Simulation summary

DFT-r2SCAN predicts that NaPdO6Br [P312, No. 149] has a mass density of 4.595 g cm⁻³, an avg. NN distance rNN of 1.889 Å, an a-axis length of 4.980 Å, a unit-cell edge length c of 5.136 Å and a mean distance d_avg of the 6 nearest atoms from the Na site of 2.388 Å.
DFT-r2SCAN gives MgHg3ZnTe5 [R3m] a mass density of 6.540 g cm⁻³, an avg. NN distance rNN of 2.774 Å, an a-axis length of 4.573 Å, a unit-cell edge length c of 55.93 Å and a mean distance d_avg of the 4 nearest atoms from the Mg site of 2.794 Å.
DFT-r2SCAN predicts that LaIrAu [P-6m2, No. 187] has a mass density of 12.48 g cm⁻³, an avg. NN distance rNN of 2.831 Å, an a-axis length of 4.514 Å, a unit-cell edge length c of 3.980 Å and a mean distance d_avg of the 3 nearest atoms from the Au site of 2.606 Å.
DFT-PBEsol gives CmCo2 [Fd-3m, No. 227] (remark: not the ground state) a mass density of 14.08 g cm⁻³, an avg. NN distance rNN of 2.621 Å, an a-axis length of 7.009 Å and a mean distance d_avg of the 6 nearest atoms from the Co site of 2.478 Å.
r2SCAN+rVV10 predicts that SnZn3Se2Te2 [R3m, No. 160] has a mass density of 5.481 g cm⁻³, an avg. NN distance rNN of 2.568 Å, an a-axis length of 4.111 Å, a unit-cell edge length c of 45.21 Å and an average distance from the Zn site to its first coordination shell of 2.800 Å.
DFT-r2SCAN predicts that Sc6Zn2HgAl3 [Cmmm, No. 65] has a mass density of 4.862 g cm⁻³, an avg. NN distance rNN of 2.892 Å, an a-axis length of 4.739 Å, a b lattice parameter of 14.21 Å, a unit-cell edge length c of 6.917 Å and a mean Zn–neighbor distance (8 nearest neighbors) of 2.914 Å.
DFT-r2SCAN gives MgZnGa4O8 [F-43m, No. 216] a mass density of 5.666 g cm⁻³, an avg. NN distance rNN of 1.978 Å, an a-axis length of 8.350 Å, a mean Zn–neighbor distance (4 nearest neighbors) of 1.974 Å and a mean Mg–neighbor distance (4 nearest neighbors) of 1.968 Å.
DFT-r2SCAN gives RhSn2 [Fm-3m, No. 225] ((001) biaxial strain, ε = +2%) a mass density of 8.678 g cm⁻³, an avg. NN distance rNN of 2.766 Å, a minimum distance from Sn to its nearest neighbors of 2.766 Å, a first-shell Sn bond distance (max.) of 2.766 Å and a strain along the (001) plane normal of -2.043 %. As measured, unstrained RhSn2 (CoGe2 type) has a density of 9.39 g/cm³ (low-temperature form).
DFT-r2SCAN predicts that Ti2Pt2Pd2InAl [P-4m2, No. 115] has a mass density of 11.08 g cm⁻³, an avg. NN distance rNN of 2.689 Å, an a-axis length of 4.329 Å, a unit-cell edge length c of 6.725 Å and a mean distance d_avg of the 13 nearest atoms from the Pd site of 2.866 Å.
DFT-r2SCAN gives Cu3As [P6322, No. 182] a mass density of 7.393 g cm⁻³, an avg. NN distance rNN of 2.418 Å, an a-axis length of 5.707 Å, a unit-cell edge length c of 4.229 Å and a mean distance d_avg of the 6 nearest atoms from the As site of 2.418 Å. Measurements on Cu3As (domeykite, I-43d) find a density of 7.95 g/cm³ (calculated from cell, X-ray).
DFT-r2SCAN predicts that Ca2SeF2 [I4/mmm, No. 139] has a mass density of 3.746 g cm⁻³, an avg. NN distance rNN of 2.485 Å and a mean Se–neighbor distance (20 nearest neighbors) of 3.466 Å.
DFT-r2SCAN gives HfZr4TiSn2 [C2/m, No. 12] a mass density of 8.006 g cm⁻³, an avg. NN distance rNN of 3.113 Å, an a-axis length of 8.832 Å, a b lattice parameter of 8.780 Å, a unit-cell edge length c of 6.255 Å and a cell angle beta (conventional cell) of 134.9 degrees.